First-principles data

| Crystal | Case | Functional | Remark | Isotropic ¹¹⁵In hyperfine coupling [MHz] | Principal ¹¹⁵In hyperfine value (smallest in size) [MHz] | Principal ¹¹⁵In hyperfine value (middle in size) [MHz] | Principal ¹¹⁵In hyperfine value (largest in size) [MHz] |
|---|---|---|---|---|---|---|---|
| amorphous InGaZnO4 quenched at 3 K/ps | In atom (neighbours O at 2.03, 2.10, 2.12 and 2.12 Å; nearest metal Zn at 3.00 Å; 2.5 Å from the defect) at an O vacancy with one H 4.1 Å away (charge 0; as H on metal; the missing O was bonded to 1 In, 1 Ga and 1 Zn; the metals nearest to the vacant site are In at 2.2 Å, Zn at 2.3 Å, In at 2.5 Å, Zn at 2.5 Å and Zn at 3.2 Å) | HSE06 on r²SCAN geometries | not checked against measurements; a learned potential made the glass; the structure isn't a minimum in HSE06; it may ionize in a larger cell; this method's Ga and In couplings were 30 to 70% too small in two measured radicals; the isotropic part lacks core polarization; this form is never the stable one in HSE06 | 653 | 642 | 645 | 673 |
| amorphous indium gallium oxide with an atomic In:Ga ratio of 1:2 | In atom (neighbours O at 2.10, 2.12, 2.15 and 2.34 Å; H at 1.83 Å; nearest metal Ga at 3.02 Å; 1.83 Å from the defect) at an O vacancy with one H 2.4 Å away (charge 0; as H on metal; the missing O was bonded to 2 In and 1 Ga; the metals nearest to the vacant site are Ga at 1.7 Å, In at 2.0 Å, In at 2.6 Å, In at 3.1 Å and Ga at 3.5 Å) | HSE06 on r²SCAN geometries | not checked against measurements; a learned potential made the glass; this method's Ga and In couplings were 30 to 70% too small in two measured radicals; the isotropic part lacks core polarization; this form is never the stable one in HSE06 | 98.0 | 88.0 | 89.0 | 118 |
| amorphous In-Ga oxide (In:Ga = 1:1) | In atom (neighbours O at 2.07, 2.15, 2.18, 2.20, 2.27 and 2.28 Å; nearest metal Ga at 3.20 Å; 6.24 Å from the defect) at an O vacancy holding one H (charge 0; as H on metal; the missing O was bonded to 3 In and 1 Ga; nearest metals Ga at 2.1 Å, In at 2.5 Å, In at 2.7 Å, In at 3.2 Å and In at 3.2 Å) | LAK on r²SCAN geometries | not checked against measurements; a learned potential made the glass; the isotropic part lacks core polarization; this form is never the stable one in HSE06 | 81.0 | 80.0 | 80.0 | 84.0 |